Cu2HgGeSe2Te2 in Fmm2
functional: PBEsol
Debye characteristic temperature from elastic data: 205.7 K

Zn$_{3}$Ta$_{2}$O$_{8}$ in Cmce, orthorhombic
functional: PET-OMAD-S (machine-learned potential)
Debye characteristic temperature from elastic data: 388.0 K

BaSrY$_{2}$Se$_{6}$ in Cm, monoclinic
functional: PBEsol
Debye characteristic temperature from elastic data: 181.3 K

Ag$_{2}$HgSnSe$_{2}$Te$_{2}$ in Fmm2, orthorhombic
functional: PBEsol
Debye characteristic temperature from elastic data: 152.8 K